{"compound": "gas-phase reaction Ru(EtCp)2 + Si(NH2)4 → Ru(NHSi(NH2)3)(EtCp) + EtCpH", "system": "second reactant: a molecular model of an amino group; surface modeled: silicon nitride; EtCpH: 1-ethylcyclopentadiene", "method": "transition-state theory with Eckart tunneling on PW6B95-D3(BJ)//ωB97X-D3(BJ)", "remark": "not checked against measurements; another of the model's groups binds in the highest saddle, which may lie too low", "log10 of the rate constant in cm³ molecule⁻¹ s⁻¹ (100 °C, high-pressure limit)": -43.8, "log10 of the rate constant in cm³ molecule⁻¹ s⁻¹ (200 °C, high-pressure limit)": -37.9, "log10 of the rate constant in cm³ molecule⁻¹ s⁻¹ (300 °C, high-pressure limit)": -34.1, "log10 of the rate constant in cm³ molecule⁻¹ s⁻¹ (400 °C, high-pressure limit)": -31.3}
{"compound": "gas-phase reaction MoO2Br2 + SiH(OSiH3)3 → MoO2(Si(OSiH3)3)Br + HBr", "system": "second reactant: a molecular model of a hydride; surface modeled: silica", "method": "transition-state theory with Eckart tunneling on PBE0-D3(BJ)//ωB97X-D3(BJ)", "remark": "not checked against measurements; another of the model's groups binds in the highest saddle, which may lie too low", "log10 of the rate constant in cm³ molecule⁻¹ s⁻¹ (100 °C, high-pressure limit)": -36.1, "log10 of the rate constant in cm³ molecule⁻¹ s⁻¹ (200 °C, high-pressure limit)": -31.9, "log10 of the rate constant in cm³ molecule⁻¹ s⁻¹ (300 °C, high-pressure limit)": -29.1, "log10 of the rate constant in cm³ molecule⁻¹ s⁻¹ (400 °C, high-pressure limit)": -27.1}
{"compound": "the gas-phase addition MoO2F2 + Si2H6 → MoO(SiH3O)(SiH3)F2", "method": "transition-state theory with Eckart tunneling on r²SCAN-D4//ωB97X-D3(BJ)", "remark": "not checked against measurements; may be far slower at low pressure", "log10 of the rate constant in cm³ molecule⁻¹ s⁻¹ (100 °C, high-pressure limit)": -30.1, "log10 of the rate constant in cm³ molecule⁻¹ s⁻¹ (200 °C, high-pressure limit)": -26.9, "log10 of the rate constant in cm³ molecule⁻¹ s⁻¹ (300 °C, high-pressure limit)": -24.7, "log10 of the rate constant in cm³ molecule⁻¹ s⁻¹ (400 °C, high-pressure limit)": -23.2}
{"compound": "gas-phase ligand exchange Zn(CH3)2 + Zn(C2H5)2 → Zn(C2H5)(CH3) + Zn(C2H5)(CH3)", "method": "transition-state theory with Eckart tunneling on PBE0-D3(BJ)//ωB97X-D3(BJ)", "remark": "not checked against measurements", "log10 of the rate constant in cm³ molecule⁻¹ s⁻¹ (100 °C, high-pressure limit)": -16.6, "log10 of the rate constant in cm³ molecule⁻¹ s⁻¹ (200 °C, high-pressure limit)": -16.2, "log10 of the rate constant in cm³ molecule⁻¹ s⁻¹ (300 °C, high-pressure limit)": -15.9, "log10 of the rate constant in cm³ molecule⁻¹ s⁻¹ (400 °C, high-pressure limit)": -15.6}
{"compound": "exchange reaction TaI5(g) + SiH2Cl2(g) → TaHI4(g) + SiHCl2I(g)", "method": "transition-state theory with Eckart tunneling on PBE0-D3(BJ)//ωB97X-D3(BJ)", "remark": "not checked against measurements", "log10 of the rate constant in cm³ molecule⁻¹ s⁻¹ (100 °C, high-pressure limit)": -23.0, "log10 of the rate constant in cm³ molecule⁻¹ s⁻¹ (200 °C, high-pressure limit)": -21.4, "log10 of the rate constant in cm³ molecule⁻¹ s⁻¹ (300 °C, high-pressure limit)": -20.4, "log10 of the rate constant in cm³ molecule⁻¹ s⁻¹ (400 °C, high-pressure limit)": -19.6}
{"compound": "gas-phase reaction Si(CH3)3(OCH3) + Si(NH2)(OSiH3)3 → Si(CH3)3(NHSi(OSiH3)3) + CH3OH", "system": "second reactant: a molecular model of an amino group on oxide; surface modeled: silicon oxynitride", "method": "transition-state theory with Eckart tunneling on PBE0-D3(BJ)//ωB97X-D3(BJ)", "remark": "not checked against measurements", "log10 of the rate constant in cm³ molecule⁻¹ s⁻¹ (100 °C, high-pressure limit)": -37.6, "log10 of the rate constant in cm³ molecule⁻¹ s⁻¹ (200 °C, high-pressure limit)": -33.6, "log10 of the rate constant in cm³ molecule⁻¹ s⁻¹ (300 °C, high-pressure limit)": -30.9, "log10 of the rate constant in cm³ molecule⁻¹ s⁻¹ (400 °C, high-pressure limit)": -29.0}
{"compound": "gas-phase oxidative addition CuCp + NH3 → CuH(NH2)Cp", "method": "transition-state theory with Eckart tunneling on PW6B95-D3(BJ)//ωB97X-D3(BJ)", "remark": "the same calculation in ωB97M-V missed its lab check on rates; needs a change of spin, so may be far slower; may be far slower at low pressure; the pair may be trapped as a complex; a path in another spin may be far faster", "log10 of the rate constant in cm³ molecule⁻¹ s⁻¹ (100 °C, triplet path, high-pressure limit)": -42.4, "log10 of the rate constant in cm³ molecule⁻¹ s⁻¹ (200 °C, triplet path, high-pressure limit)": -36.0, "log10 of the rate constant in cm³ molecule⁻¹ s⁻¹ (300 °C, triplet path, high-pressure limit)": -31.7, "log10 of the rate constant in cm³ molecule⁻¹ s⁻¹ (400 °C, triplet path, high-pressure limit)": -28.6}
{"compound": "the gas-phase abstraction Mo(PhEt)2 + H → Mo(cyclo[C(CHCH3)CHCHCHCHCH])(PhEt) + H2", "system": "PhEt: ethylbenzene", "method": "transition-state theory with Eckart tunneling on PW6B95-D3(BJ)//ωB97X-D3(BJ)", "remark": "not checked against measurements", "log10 of the rate constant in cm³ molecule⁻¹ s⁻¹ (100 °C, high-pressure limit)": -12.2, "log10 of the rate constant in cm³ molecule⁻¹ s⁻¹ (200 °C, high-pressure limit)": -11.8, "log10 of the rate constant in cm³ molecule⁻¹ s⁻¹ (300 °C, high-pressure limit)": -11.5, "log10 of the rate constant in cm³ molecule⁻¹ s⁻¹ (400 °C, high-pressure limit)": -11.3}
{"compound": "the gas-phase addition MoOCl4 + H2 → MoH(OH)Cl4", "method": "transition-state theory with Eckart tunneling on r²SCAN-D4//ωB97X-D3(BJ)", "remark": "not checked against measurements; may be far slower at low pressure", "log10 of the rate constant in cm³ molecule⁻¹ s⁻¹ (100 °C, high-pressure limit)": -39.9, "log10 of the rate constant in cm³ molecule⁻¹ s⁻¹ (200 °C, high-pressure limit)": -34.4, "log10 of the rate constant in cm³ molecule⁻¹ s⁻¹ (300 °C, high-pressure limit)": -30.6, "log10 of the rate constant in cm³ molecule⁻¹ s⁻¹ (400 °C, high-pressure limit)": -27.8}
{"compound": "gas-phase reaction HfCpCl3 + Si(NH2)4 → Hf(NH2)CpCl2 + SiCl(NH2)3", "system": "second reactant: a molecular model of an amino group; surface modeled: silicon nitride", "method": "transition-state theory with Eckart tunneling on PBE0-D3(BJ)//ωB97X-D3(BJ)", "remark": "not checked against measurements; the pair has a much lower bound form, so the molecule may stay on the site instead; another of the model's groups binds in the highest saddle, which may lie too low; overstated, as the saddle lies below the reactants", "log10 of the rate constant in cm³ molecule⁻¹ s⁻¹ (100 °C, high-pressure limit)": -14.8, "log10 of the rate constant in cm³ molecule⁻¹ s⁻¹ (200 °C, high-pressure limit)": -14.8, "log10 of the rate constant in cm³ molecule⁻¹ s⁻¹ (300 °C, high-pressure limit)": -15.2, "log10 of the rate constant in cm³ molecule⁻¹ s⁻¹ (400 °C, high-pressure limit)": -15.5}
{"compound": "exchange reaction RhCl(CO)2(g) + BH3(g) → RhH(CO)2(g) + BH2Cl(g)", "method": "transition-state theory with Eckart tunneling on r²SCAN-D4//ωB97X-D3(BJ)", "remark": "not checked against measurements; in ωB97M-V at 300 °C it's limited by collisions, so only an upper bound; overstated, as the saddle lies below the reactants; the pair may be trapped as a complex", "log10 of the rate constant in cm³ molecule⁻¹ s⁻¹ (100 °C, high-pressure limit)": -9.2, "log10 of the rate constant in cm³ molecule⁻¹ s⁻¹ (200 °C, high-pressure limit)": -9.2, "log10 of the rate constant in cm³ molecule⁻¹ s⁻¹ (300 °C, high-pressure limit)": -9.1, "log10 of the rate constant in cm³ molecule⁻¹ s⁻¹ (400 °C, high-pressure limit)": -9.1}
{"compound": "gas-phase abstraction from SiH(CH3)3 by OH to form SiH(CH2)(CH3)2 and H2O", "method": "transition-state theory with Eckart tunneling on PW6B95-D3(BJ)//ωB97X-D3(BJ)", "log10 of the rate constant in cm³ molecule⁻¹ s⁻¹ (100 °C, high-pressure limit)": -11.5, "log10 of the rate constant in cm³ molecule⁻¹ s⁻¹ (200 °C, high-pressure limit)": -11.7, "log10 of the rate constant in cm³ molecule⁻¹ s⁻¹ (300 °C, high-pressure limit)": -11.8, "log10 of the rate constant in cm³ molecule⁻¹ s⁻¹ (400 °C, high-pressure limit)": -11.8}
{"compound": "gas-phase abstraction from RhCl(CO)2 by SiCl3 to form Rh(CO)2 and SiCl4", "method": "transition-state theory with Eckart tunneling on ωB97M-V//ωB97X-D3(BJ)", "remark": "not checked against measurements; in ωB97M-V at 300 °C it's limited by collisions, so only an upper bound; part of the path wasn't followed, so the barrier may be higher; overstated, as the saddle lies below the reactants", "log10 of the rate constant in cm³ molecule⁻¹ s⁻¹ (100 °C, high-pressure limit)": -9.6, "log10 of the rate constant in cm³ molecule⁻¹ s⁻¹ (200 °C, high-pressure limit)": -9.6, "log10 of the rate constant in cm³ molecule⁻¹ s⁻¹ (300 °C, high-pressure limit)": -9.5, "log10 of the rate constant in cm³ molecule⁻¹ s⁻¹ (400 °C, high-pressure limit)": -9.5}
{"compound": "exchange reaction Al(CH3)2Cl(g) + SiH2Cl2(g) → Al(CH3)Cl2(g) + SiH2ClCH3(g)", "method": "transition-state theory with Eckart tunneling on PW6B95-D3(BJ)//ωB97X-D3(BJ)", "remark": "not checked against measurements", "log10 of the rate constant in cm³ molecule⁻¹ s⁻¹ (100 °C, high-pressure limit)": -25.0, "log10 of the rate constant in cm³ molecule⁻¹ s⁻¹ (200 °C, high-pressure limit)": -23.0, "log10 of the rate constant in cm³ molecule⁻¹ s⁻¹ (300 °C, high-pressure limit)": -21.6, "log10 of the rate constant in cm³ molecule⁻¹ s⁻¹ (400 °C, high-pressure limit)": -20.6}
{"compound": "the gas-phase reaction SiCl(CH3)3 + cyclo[OSiH2OSiH2OSiH2] → Si(CH3)3(OSiH2OSiH2OSiH2Cl)", "system": "second reactant: a molecular model of a siloxane ring of three Si; surface modeled: silica", "method": "transition-state theory with Eckart tunneling on ωB97M-V//ωB97X-D3(BJ)", "remark": "not checked against measurements; part of the path wasn't followed, so the barrier may be higher", "log10 of the rate constant in cm³ molecule⁻¹ s⁻¹ (100 °C, high-pressure limit)": -35.2, "log10 of the rate constant in cm³ molecule⁻¹ s⁻¹ (200 °C, high-pressure limit)": -31.0, "log10 of the rate constant in cm³ molecule⁻¹ s⁻¹ (300 °C, high-pressure limit)": -28.2, "log10 of the rate constant in cm³ molecule⁻¹ s⁻¹ (400 °C, high-pressure limit)": -26.2}
{"compound": "the gas-phase ligand exchange SiHCl3 + AlH(CH3)2 → SiH2Cl2 + Al(CH3)2Cl", "method": "transition-state theory with Eckart tunneling on ωB97M-V//ωB97X-D3(BJ)", "remark": "not checked against measurements; overstated, as the saddle lies below the reactants", "log10 of the rate constant in cm³ molecule⁻¹ s⁻¹ (100 °C, high-pressure limit)": -15.5, "log10 of the rate constant in cm³ molecule⁻¹ s⁻¹ (200 °C, high-pressure limit)": -15.4, "log10 of the rate constant in cm³ molecule⁻¹ s⁻¹ (300 °C, high-pressure limit)": -15.3, "log10 of the rate constant in cm³ molecule⁻¹ s⁻¹ (400 °C, high-pressure limit)": -15.2}